Calculated properties

Calculations on a surface Ge atom (bonded to 3 Ge, and to O of the adsorbate; 0.4 Å below the adsorbate-free surface's top heavy atom) beside the adsorbed product of the step MeOH → OMe* + H* (MeOH dissociates at a bond to H) on bare Ge(100) slab with p(2×2) dimer buckling (θ = 0.78 nm⁻²) with HSE06 ΔSCF on r2SCAN+rVV10 geometries (remark: a 3p hole stands in for the 3d one; the product may have lower forms) yield a Ge 3d5/2 binding energy (referenced to the vacuum level of the adsorbate-free surface, calibrated to one measured line) of 34.37 eV and a binding energy offset of the germanium 3d5/2 photoemission peak from the substrate's own peak of 0.55 eV.

With HSE06 ΔSCF on r2SCAN+rVV10 geometries, we obtain for a surface Ge atom (bonded to 2 H and 2 Si; 0.1 Å above the adsorbate-free surface's top heavy atom) beside intact adsorbed NH on Si0.5Ge0.5(100)-(2×1), with one H on each dimer atom (coverage 0.82 per nm²) (remark: one random arrangement of the alloy; a 3p hole stands in for the 3d one; at best metastable, as a reacted form is lower; a bond of the surface opens) a Ge 3d5/2 binding energy (referenced to the vacuum level of the adsorbate-free surface, calibrated to one measured line) of 34.12 eV and a binding energy offset of the germanium 3d5/2 photoemission peak from the substrate's own peak of 0.44 eV.

With PBEsol ΔSCF on r2SCAN+rVV10 geometries, we obtain for a Ge atom (in GeH3O3; bonded to 2 H and O, and to O of the surface) of the adsorbed product of the step O-GeH3* + O3 → O-GeH2(OOOH)* (earlier: Ge2H6 binds at O-H and loses GeH3 as GeH4; GeH3 = germyl) on silanol-terminated SiO₂ (α-cristobalite, (101) face) with 4.9 single ≡Si–OH sites per nm² (θ = 0.61 nm⁻²) (remark: its lab check passed, but had no case like this; a 3p hole stands in for the 3d one; the product may have lower forms) a Ge 3d5/2 binding energy (referenced to the vacuum level of the adsorbate-free surface, calibrated to one measured line) of 37.52 eV.

With RPBE ΔSCF on r2SCAN+rVV10 geometries, we obtain for a Ge atom (bonded to 4 Cl) of intact adsorbed GeCl4 on (2×2)-O_hcp/Ru(0001) at θ_O = 0.25 (θ = 0.99 nm⁻²) (remark: its lab check passed, but had no case like this; a 3p hole stands in for the 3d one; at best metastable, as a reacted form is lower) a binding energy of the Ge 3d5/2 photoemission line (zero at the Fermi level, calibrated using one measured line) of 31.29 eV.